Simulation summary

| Formula | Symmetry | Method | Result |
|---|---|---|---|
| ScNb$_{3}$In$_{2}$C$_{2}$ | P3m1, No. 156 | r2SCAN meta-GGA | absorptive part of the interband relative permittivity at 3 eV 19; absorptive part of the interband relative permittivity at 5 eV 11 |
| Mg$_{3}$NiPd$_{2}$Ga$_{3}$ | P$\bar{6}$2m, No. 189 | r2SCAN meta-GGA | absorptive part of the interband relative permittivity at 0.5 eV 96; absorptive part of the interband relative permittivity at 0.75 eV 61; absorptive part of the interband relative permittivity at 1 eV 37; absorptive part of the interband relative permittivity at 1.25 eV 34; absorptive part of the interband relative permittivity at 1.5 eV 29; absorptive part of the interband relative permittivity at 2 eV 14 |
| Mo$_{2}$Ga$_{4}$Al$_{3}$ | C2/m, No. 12 | r2SCAN meta-GGA | absorptive part of the interband relative permittivity at 0.5 eV 16; absorptive part of the interband relative permittivity at 0.75 eV 13; absorptive part of the interband relative permittivity at 1 eV 23; absorptive part of the interband relative permittivity at 1.25 eV 21; absorptive part of the interband relative permittivity at 1.5 eV 16; absorptive part of the interband relative permittivity at 2 eV 16 |
| Co$_{3}$InGe$_{2}$ | P6/mmm, No. 191 | r2SCAN meta-GGA | absorptive part of the interband relative permittivity at 3 eV 10; absorptive part of the interband relative permittivity at 5 eV 14 |
| La4Ga3 | R-3 | r2SCAN meta-GGA | absorptive part of the interband relative permittivity at 0.5 eV 94; absorptive part of the interband relative permittivity at 0.75 eV 53; absorptive part of the interband relative permittivity at 1 eV 35; absorptive part of the interband relative permittivity at 1.25 eV 33; absorptive part of the interband relative permittivity at 1.5 eV 32; absorptive part of the interband relative permittivity at 2 eV 23 |
| Pd$_{4}$Au$_{2}$Bi$_{3}$ | C2/m, No. 12 | r2SCAN meta-GGA | absorptive part of the interband relative permittivity at 0.5 eV 85; absorptive part of the interband relative permittivity at 0.75 eV 64; absorptive part of the interband relative permittivity at 1 eV 44; absorptive part of the interband relative permittivity at 1.25 eV 37; absorptive part of the interband relative permittivity at 1.5 eV 35; absorptive part of the interband relative permittivity at 2 eV 22 |
| Ti$_{4}$CSe$_{5}$ | C2/m, No. 12 | r2SCAN meta-GGA | absorptive part of the interband relative permittivity at 0.5 eV 11; absorptive part of the interband relative permittivity at 0.75 eV 14; absorptive part of the interband relative permittivity at 1 eV 14; absorptive part of the interband relative permittivity at 1.25 eV 14; absorptive part of the interband relative permittivity at 1.5 eV 15; absorptive part of the interband relative permittivity at 2 eV 12 |
| Nb4AuC2S | P-6m2 | r2SCAN meta-GGA | absorptive part of the interband relative permittivity at 0.5 eV 50; absorptive part of the interband relative permittivity at 0.75 eV 70; absorptive part of the interband relative permittivity at 1 eV 67; absorptive part of the interband relative permittivity at 1.25 eV 46; absorptive part of the interband relative permittivity at 1.5 eV 30; absorptive part of the interband relative permittivity at 2 eV 18 |
| HfNiP | P-6m2 | r2SCAN meta-GGA | absorptive part of the interband relative permittivity at 3 eV 13; absorptive part of the interband relative permittivity at 5 eV 12 |
| LaAlSn$_{2}$ | P4/mmm, No. 123 | r2SCAN meta-GGA | absorptive part of the interband relative permittivity at 3 eV 11; absorptive part of the interband relative permittivity at 5 eV 6.9 |
| Pt$_{2}$AuZn | R$\bar{3}$m, No. 166 | r2SCAN meta-GGA | absorptive part of the interband relative permittivity at 3 eV 11; absorptive part of the interband relative permittivity at 5 eV 6.7 |
| Mg$_{3}$Ag$_{12}$In | P4/mmm, No. 123 | r2SCAN meta-GGA | absorptive part of the interband relative permittivity at 3 eV 6.0; absorptive part of the interband relative permittivity at 5 eV 3.2 |
| Hf$_{4}$PdZn$_{3}$ | P4/mmm, No. 123 | r2SCAN meta-GGA | absorptive part of the interband relative permittivity at 0.5 eV 41; absorptive part of the interband relative permittivity at 0.75 eV 35; absorptive part of the interband relative permittivity at 1 eV 45; absorptive part of the interband relative permittivity at 1.25 eV 32; absorptive part of the interband relative permittivity at 1.5 eV 27; absorptive part of the interband relative permittivity at 2 eV 22 |
| Hf$_{2}$CoZn | P4/mmm, No. 123 | r2SCAN meta-GGA | absorptive part of the interband relative permittivity at 0.5 eV 25; absorptive part of the interband relative permittivity at 0.75 eV 14; absorptive part of the interband relative permittivity at 1 eV 18; absorptive part of the interband relative permittivity at 1.25 eV 23; absorptive part of the interband relative permittivity at 1.5 eV 27; absorptive part of the interband relative permittivity at 2 eV 22 |
| Pt6Ge2Si | P-62m | r2SCAN meta-GGA | absorptive part of the interband relative permittivity at 0.5 eV 23; absorptive part of the interband relative permittivity at 0.75 eV 8.5; absorptive part of the interband relative permittivity at 1 eV 16; absorptive part of the interband relative permittivity at 1.25 eV 23; absorptive part of the interband relative permittivity at 1.5 eV 26; absorptive part of the interband relative permittivity at 2 eV 31 |
| Ca$_{3}$Pt$_{2}$Ga$_{9}$ | Immm, No. 71 | r2SCAN meta-GGA | absorptive part of the interband relative permittivity at 3 eV 14; absorptive part of the interband relative permittivity at 5 eV 6.9 |
| Sc$_{5}$MgAu$_{6}$ | Immm, No. 71 | r2SCAN meta-GGA | absorptive part of the interband relative permittivity at 3 eV 7.7; absorptive part of the interband relative permittivity at 5 eV 8.7 |
| Cu$_{4}$ScS$_{4}$ | I$\bar{4}$2m, No. 121 | r2SCAN meta-GGA | absorptive part of the interband relative permittivity at 0.5 eV 5.6; absorptive part of the interband relative permittivity at 0.75 eV 3.1; absorptive part of the interband relative permittivity at 1 eV 2.2; absorptive part of the interband relative permittivity at 1.25 eV 1.5; absorptive part of the interband relative permittivity at 1.5 eV 0.76; absorptive part of the interband relative permittivity at 2 eV 0.78 |
| Fr$_{3}$Ag$_{2}$Br$_{7}$ | I4/mmm, No. 139 | r2SCAN+rVV10 | absorptive part of the interband relative permittivity at 0.5 eV 7.5; absorptive part of the interband relative permittivity at 0.75 eV 8.9; absorptive part of the interband relative permittivity at 1 eV 5.2; absorptive part of the interband relative permittivity at 1.25 eV 4.6; absorptive part of the interband relative permittivity at 1.5 eV 2.1; absorptive part of the interband relative permittivity at 2 eV 1.2 |
| Ba3In2Sn4 | C2/m | r2SCAN meta-GGA | absorptive part of the interband relative permittivity at 3 eV 17; absorptive part of the interband relative permittivity at 5 eV 5.4 |
| La$_{3}$Rh$_{4}$Bi$_{2}$Sb$_{2}$ | P$\bar{3}$m1, No. 164 | r2SCAN meta-GGA | absorptive part of the interband relative permittivity at 3 eV 12; absorptive part of the interband relative permittivity at 5 eV 8.2 |
| La3CuIn3Ge2 | P-62m | r2SCAN meta-GGA | absorptive part of the interband relative permittivity at 3 eV 16; absorptive part of the interband relative permittivity at 5 eV 6.5 |
| Au2GaGe | R3m | r2SCAN meta-GGA | absorptive part of the interband relative permittivity at 0.5 eV 77; absorptive part of the interband relative permittivity at 0.75 eV 66; absorptive part of the interband relative permittivity at 1 eV 57; absorptive part of the interband relative permittivity at 1.25 eV 59; absorptive part of the interband relative permittivity at 1.5 eV 43; absorptive part of the interband relative permittivity at 2 eV 18 |
| Y$_{6}$SnAs$_{2}$Se$_{3}$ | C2/m, No. 12 | r2SCAN+rVV10 | absorptive part of the interband relative permittivity at 3 eV 7.6; absorptive part of the interband relative permittivity at 5 eV 7.6 |